We ran r2SCAN+rVV10 on a (10-10)-oriented surface of AgSc$_{6}$Te$_{2}$ (space group P-62m, hexagonal) (6.7 Å thick film) and found that its work function is 3.41 eV.
We ran r2SCAN+rVV10 on a (11-20)-oriented surface of CrNSiTi (space group R3m, rhombohedral) (8.7 Å thick film) and found that its work function is 3.62 eV.
When the (10-10) surface of Nb2Ni3Si (space group P63/mmc) (12.5 Å film) is calculated with HSE06, the work function is 4.09 eV.
When tetragonal CeRh$_2$Ge$_2$(100) (space group No. 139) (4.1 Å film) is calculated with HISS (remark: doubtful), the work function is 4.33 eV.
We ran PBEsol on a (110)-oriented surface of CrMo$_{4}$Nb (space group P4/mmm, tetragonal) (8.8 Å thick film) and found that its work function is 4.65 eV.
When a sheet of MoNbS$_{6}$Ti is calculated with WC, the work function is 6.10 eV.
When a (10-10)-oriented surface of As$_{3}$BaMn$_{3}$ (space group P6$_{3}$/m, hexagonal) (15.0 Å thick film) is calculated with r2SCAN (remark: doubtful), the work function is 3.01 eV.
We ran PBEsol on a (11-20)-oriented surface of NSc$_{2}$ (space group P6$_{3}$mc, hexagonal) (6.4 Å thick film) and found that its work function is 3.00 eV.
We ran r2SCAN on a (100)-oriented surface of CuGaZr (space group Pnma, orthorhombic) (9.7 Å thick film) and found that its work function is 4.68 eV.
When a sheet of Ta2TiPt2Se10 (space group Cm) (1 layer) is calculated with rVV10, the work function is 5.23 eV.
We ran rVV10 on a sheet of CoSe$_{2}$ (space group P-3m1, trigonal) (N = 3 layers) and found that its work function is 5.58 eV.
When a (10-10)-oriented surface of Al$_{3}$NiTi$_{2}$ (space group P6$_{3}$/mmc, hexagonal) (4.4 Å thick film) is calculated with r2SCAN (remark: doubtful), the work function is 4.13 eV.
We ran AM05 on a (11-20)-oriented surface of CMgTi$_{2}$ (space group R-3m, rhombohedral) (9.2 Å thick film) and found that its work function is 2.71 eV.
We ran HSE06 on a (010)-oriented surface of Ni$_{3}$Si$_{4}$ (space group C2/m, monoclinic) (9.0 Å thick film) and found that its work function is 4.97 eV.
We ran PBEsol on the (11-20) surface of Cr2InCl6 (space group P-31m) (12.4 Å film) and found that its work function is 5.29 eV.
When a (001)-oriented surface of GaLa$_{2}$Te (space group Cmcm, orthorhombic) (17.4 Å thick film) is calculated with PBEsol, the work function is 2.87 eV.
We ran HSE06 on a (11-20)-oriented surface of HfP$_{2}$Pd$_{2}$ (space group P-3m1, trigonal) (7.8 Å thick film) and found that its work function is 4.86 eV.
We ran PBEsol on a (010)-oriented surface of double perovskite IrMgO$_{6}$Sm$_{2}$ (8.4 Å thick film) and found that its work function is 4.75 eV.
When the (10-11) surface of Ta3C2 (space group R-3c) (9.0 Å film) is calculated with PBEsol, the work function is 3.75 eV.
We ran PBEsol on the (010) surface of WGeAs (space group C2/m) (6.5 Å film) and found that its work function is 4.83 eV.
We ran OFR2 on a sheet of Hf2PSe2 (space group R-3m) (1 layer) (remark: doubtful) and found that its work function is 5.05 eV.
When a (100)-oriented surface of Ba$_{2}$Ge$_{6}$Sr (space group Immm, orthorhombic) (7.0 Å thick film) is calculated with PBEsol, the work function is 3.29 eV.
We ran TM on a (010)-oriented surface of CrN$_{3}$U$_{2}$ (space group Immm, orthorhombic) (7.4 Å thick film) (remark: doubtful) and found that its work function is 2.76 eV.
When a (100)-oriented surface of CoGe$_{2}$ (space group C2/m, monoclinic) (7.2 Å thick film) is calculated with LDA, the work function is 4.55 eV.
When a (001)-oriented surface of PoSe$_{3}$ (space group Im-3m, cubic) (11.7 Å thick film) is calculated with HSE12s (remark: doubtful), the work function is 5.26 eV.
We ran PBEsol on a (001) film of CoGa$_{2}$Ti (thickness ≈ 9 Å, indices referred to the ordered cell, Al substituted for the outermost Ga) and found that its work function is 4.04 eV.
We ran r2SCAN on a (010)-oriented surface of Al$_{8}$GeIr$_{2}$ (space group C2/m, monoclinic) (14.2 Å thick film) and found that its work function is 4.34 eV.
When a (100)-oriented surface of Ca$_{2}$InPt$_{2}$ (space group C2/c, monoclinic) (19.3 Å thick film) is calculated with optB88-vdW, the work function is 3.46 eV.
We ran PBEsol on a (10-10)-oriented surface of CuPd$_{2}$Sc$_{3}$ (space group P-3m1, trigonal) (4.0 Å thick film) and found that its work function is 3.19 eV.
We ran r2SCAN on a (110)-oriented surface of Fe$_{3}$NiPt$_{2}$ (space group P4/mmm, tetragonal) (7.5 Å thick film) and found that its work function is 4.81 eV.
We ran LDA on a (100)-oriented surface of PdY$_{3}$ (space group Pnma, orthorhombic) (7.0 Å thick film) and found that its work function is 2.47 eV.
When a (100)-oriented surface of Ge$_{2}$NSc$_{2}$Ti$_{2}$ (space group I4/mmm, tetragonal) (10.0 Å thick film) is calculated with PBEsol, the work function is 3.70 eV.